Relaxed structures from a DFT study of the aqueous cleavage of the Si-O bond of SiF3-OSiF3 (a cluster model of SiO2) by HF with H3O⁺; 3 further explicit waters, its parts already together

They can include metastable forms and fragments. Learned potentials proposed many of the starting structures.

The products' complex (7 F, 10 H, 5 O and 2 Si atoms, charge +1, singlet), relaxed in B3LYP-D4 in a continuum of water:
24
pbc="F F F"
F -2.75 -1.758 -1.897
Si -1.441 -1.094 -2.489
F -1.906 -0.191 -3.708
F -0.553 -2.254 -3.097
O -0.651 -0.221 -1.409
Si 0.074 -2.723 1.281
F 0.775 -2.35 2.74
F 1.234 -3.803 0.94
F -0.604 -2.913 -0.236
F -1.265 -3.285 1.999
O 1.327 2.824 0.504
O -0.247 2.343 -1.479
O 0.235 -1.05 0.871
O 1.139 0.925 2.248
H 0.161 2.629 -2.315
H -0.517 0.781 -1.481
H 1.092 3.678 0.913
H 1.234 2.089 1.211
H 0.681 2.648 -0.275
H -1.083 2.84 -1.415
H 0.61 -0.314 1.47
H -0.095 -0.698 -0.018
H 0.544 1.15 2.986
H 2.005 0.747 2.656
